Calculated properties

With MACE-MPA-0 (machine-learned potential), we obtain for SrPbHfTiO6 in I-4 (remark: doubtful: the cell and its end members may not have kept one structure) an excess enthalpy over a mechanical mixture of I4/m Sr2HfTiO6 and I4/m Pb2HfTiO6 of -6.777 meV atom⁻¹.